Computed values

C on Si's site near the interface of SiO2 on 4H-SiC(1-100), 2.7 Å into the amorphous SiO2 from interface 1, at a site bonded to 4 O
functional: TASK
remark: one site in one model; one charge is only metastable; the same calculation in HSE06 missed its lab check
(0/-2) charge transition level above the VBM of 4H-SiC: 3.00 eV